Simulation summary

With PBEsol on rescaled r²SCAN geometries, we obtain for boron trapped by the aluminum vacancy in Ni<sub>2</sub>Al<sub>3</sub> (P-3m1) (the lowest of the inequivalent Al sites, B next to 6 Ni and 6 Al) (remark: not checked against measurements; the lowest interstitial has a host atom off its site, which may take a high barrier to reach; in the undisturbed crystal it would dissolve less, bind to vacancies more strongly and perhaps move faster) a ZPE-uncorrected E<sub>bind</sub>(B_i–vacancy) with attraction taken as positive of 2.83 eV and a trapping energy of interstitial boron at the vacancy (positive if trapping is favourable, including r2SCAN zero-point energy) of 2.83 eV.
Calculations on boron trapped by the nitrogen vacancy in Ta<sub>2</sub>N (tantalum heminitride) (P-31m) (the lowest of the inequivalent N sites, B next to 6 Ta) with RPBE on rescaled r²SCAN geometries (remark: not checked against measurements; the lowest interstitial has a host atom off its site, which may take a high barrier to reach; in the undisturbed crystal it would dissolve less, bind to vacancies more strongly and perhaps move faster) yield a ZPE-uncorrected E<sub>bind</sub>(B_i–vacancy) with attraction taken as positive of 2.05 eV and a trapping energy of interstitial boron at the vacancy (positive if trapping is favourable, including r2SCAN zero-point energy) of 2.05 eV.